Simulation summary

formula; symmetry; functional; result
β-Tl4CrI6; -; r2SCAN+U+rVV10; "mean net atomic charge of Tl from Bader analysis 0.60 e; mean net atomic charge of Cr from Bader analysis 1.12 e; mean net atomic charge of I from Bader analysis -0.58 e"
lead bromide iodide; Pnma; r2SCAN+rVV10; "mean net atomic charge of Pb from Bader analysis 1.13 e; mean net atomic charge of I from Bader analysis -0.52 e; mean net atomic charge of Br from Bader analysis -0.62 e"
C4H6Ag2F6O7S2; P-1; r2SCAN+rVV10; "mean net atomic charge of Ag from Bader analysis 0.76 e; mean net atomic charge of H from Bader analysis 0.14 e; mean net atomic charge of C from Bader analysis 1.04 e; mean net atomic charge of O from Bader analysis -1.34 e; mean net atomic charge of S from Bader analysis 3.44 e; mean net atomic charge of F from Bader analysis -0.67 e"
IrBi3; Im-3; r2SCAN+rVV10; "mean net atomic charge of Ir from Bader analysis -0.79 e; mean net atomic charge of Bi from Bader analysis 0.26 e"
Fr2RbLuF6; Fm-3m; r2SCAN meta-GGA; "mean net atomic charge of Fr from Bader analysis 0.94 e; mean net atomic charge of Rb from Bader analysis 0.90 e; mean net atomic charge of Lu from Bader analysis 2.32 e; mean net atomic charge of F from Bader analysis -0.85 e"
TaNb2VN; P4/mmm; r2SCAN meta-GGA; "mean net atomic charge of Ta from Bader analysis -0.08 e; mean net atomic charge of Nb from Bader analysis 0.58 e; mean net atomic charge of V from Bader analysis 0.76 e; mean net atomic charge of N from Bader analysis -1.82 e"
RhPtBi4; P2_1/c; r2SCAN+rVV10; "mean net atomic charge of Rh from Bader analysis -0.58 e; mean net atomic charge of Pt from Bader analysis -0.84 e; mean net atomic charge of Bi from Bader analysis 0.36 e"
Pt2Ag6Au; C2/m; r2SCAN meta-GGA; "mean net atomic charge of Pt from Bader analysis -0.41 e; mean net atomic charge of Ag from Bader analysis 0.16 e; mean net atomic charge of Au from Bader analysis -0.17 e"
VOF3; P21/c; r2SCAN+rVV10; "mean net atomic charge of V from Bader analysis 2.41 e; mean net atomic charge of O from Bader analysis -0.58 e; mean net atomic charge of F from Bader analysis -0.61 e"
TiTa2Si6; C222; r2SCAN meta-GGA; "mean net atomic charge of Ti from Bader analysis 1.28 e; mean net atomic charge of Ta from Bader analysis 0.93 e; mean net atomic charge of Si from Bader analysis -0.52 e"
Ba2LaAsO6; Fm-3m; r2SCAN meta-GGA; "mean net atomic charge of Ba from Bader analysis 1.58 e; mean net atomic charge of La from Bader analysis 2.07 e; mean net atomic charge of As from Bader analysis 2.83 e; mean net atomic charge of O from Bader analysis -1.34 e"
C3H10NO3P; P21; r2SCAN+rVV10; "mean net atomic charge of C from Bader analysis -0.10 e; mean net atomic charge of H from Bader analysis 0.24 e; mean net atomic charge of P from Bader analysis 3.66 e; mean net atomic charge of O from Bader analysis -1.52 e; mean net atomic charge of N from Bader analysis -1.18 e"
Ca6TaO8; Fm-3m; r2SCAN meta-GGA; "mean net atomic charge of Ca from Bader analysis 1.51 e; mean net atomic charge of Ta from Bader analysis 2.69 e; mean net atomic charge of O from Bader analysis -1.47 e"
FeNiRhIr; Pmm2; r2SCAN meta-GGA; "mean net atomic charge of Fe from Bader analysis 0.71 e; mean net atomic charge of Ni from Bader analysis 0.25 e; mean net atomic charge of Rh from Bader analysis -0.37 e; mean net atomic charge of Ir from Bader analysis -0.59 e"
Co3SnO8; P6_3mc; r2SCAN+U; "mean net atomic charge of Co from Bader analysis 1.68 e; mean net atomic charge of Sn from Bader analysis 2.59 e; mean net atomic charge of O from Bader analysis -0.95 e"
Sr3Au4Ga2; C2/m; r2SCAN meta-GGA; "mean net atomic charge of Sr from Bader analysis 1.42 e; mean net atomic charge of Au from Bader analysis -1.12 e; mean net atomic charge of Ga from Bader analysis 0.11 e"
ZrIrSn; P-62c; r2SCAN meta-GGA; "mean net atomic charge of Zr from Bader analysis 1.69 e; mean net atomic charge of Ir from Bader analysis -1.85 e; mean net atomic charge of Sn from Bader analysis 0.16 e"
Zn2Sn2Sb3As; C2; r2SCAN+rVV10; "mean net atomic charge of Zn from Bader analysis 0.39 e; mean net atomic charge of Sn from Bader analysis 0.47 e; mean net atomic charge of Sb from Bader analysis -0.35 e; mean net atomic charge of As from Bader analysis -0.67 e"
KY(CN2)2; Pbcn; r2SCAN meta-GGA; "mean net atomic charge of K from Bader analysis 0.85 e; mean net atomic charge of Y from Bader analysis 2.24 e; mean net atomic charge of C from Bader analysis 1.75 e; mean net atomic charge of N from Bader analysis -1.65 e"
Ti2NiPtGe2; Pm; r2SCAN meta-GGA; "mean net atomic charge of Ti from Bader analysis 1.52 e; mean net atomic charge of Ni from Bader analysis -0.93 e; mean net atomic charge of Pt from Bader analysis -1.63 e; mean net atomic charge of Ge from Bader analysis -0.24 e"
La2MgZn4Ga3; P-4m2; r2SCAN meta-GGA; "mean net atomic charge of La from Bader analysis 1.45 e; mean net atomic charge of Mg from Bader analysis 1.43 e; mean net atomic charge of Zn from Bader analysis -0.61 e; mean net atomic charge of Ga from Bader analysis -0.63 e"
LuRuB4; Pbam; r2SCAN meta-GGA; "mean net atomic charge of Lu from Bader analysis 1.79 e; mean net atomic charge of Ru from Bader analysis 0.02 e; mean net atomic charge of B from Bader analysis -0.45 e"
Cs2CaPuBr6; Fm-3m; r2SCAN+U; "mean net atomic charge of Cs from Bader analysis 0.89 e; mean net atomic charge of Ca from Bader analysis 1.55 e; mean net atomic charge of Pu from Bader analysis 1.50 e; mean net atomic charge of Br from Bader analysis -0.81 e"
Rb2MnCl6; Fm-3m; r2SCAN+U+rVV10; "mean net atomic charge of Rb from Bader analysis 0.87 e; mean net atomic charge of Mn from Bader analysis 1.66 e; mean net atomic charge of Cl from Bader analysis -0.57 e"
CaV(PO4)2; C2/m; r2SCAN+U; "mean net atomic charge of Ca from Bader analysis 1.70 e; mean net atomic charge of V from Bader analysis 2.32 e; mean net atomic charge of P from Bader analysis 3.88 e; mean net atomic charge of O from Bader analysis -1.47 e"
NbMnB; P-62m; r2SCAN meta-GGA; "mean net atomic charge of Nb from Bader analysis 1.28 e; mean net atomic charge of Mn from Bader analysis -0.01 e; mean net atomic charge of B from Bader analysis -1.27 e"
Sr2Pt3GaGe4; P-4m2; r2SCAN meta-GGA; "mean net atomic charge of Sr from Bader analysis 1.41 e; mean net atomic charge of Pt from Bader analysis -1.16 e; mean net atomic charge of Ga from Bader analysis 0.17 e; mean net atomic charge of Ge from Bader analysis 0.12 e"
Zn2O(SO4); C2/m; r2SCAN meta-GGA; "mean net atomic charge of Zn from Bader analysis 1.41 e; mean net atomic charge of S from Bader analysis 4.09 e; mean net atomic charge of O from Bader analysis -1.38 e"
LiBi2TaS6; R3; r2SCAN meta-GGA; "mean net atomic charge of Li from Bader analysis 0.90 e; mean net atomic charge of Bi from Bader analysis 1.43 e; mean net atomic charge of Ta from Bader analysis 2.23 e; mean net atomic charge of S from Bader analysis -1.00 e"
ordered Sn0.5Ge0.5F3; C2/m; r2SCAN meta-GGA; "mean net atomic charge of Sn from Bader analysis 1.75 e; mean net atomic charge of Ge from Bader analysis 2.80 e; mean net atomic charge of F from Bader analysis -0.76 e"
Tl2SnCl6; Fm-3m; r2SCAN+rVV10; "mean net atomic charge of Tl from Bader analysis 0.80 e; mean net atomic charge of Sn from Bader analysis 2.13 e; mean net atomic charge of Cl from Bader analysis -0.62 e"
Fr3LuF6; I4/m; r2SCAN meta-GGA; "mean net atomic charge of Fr from Bader analysis 0.93 e; mean net atomic charge of Lu from Bader analysis 2.33 e; mean net atomic charge of F from Bader analysis -0.85 e"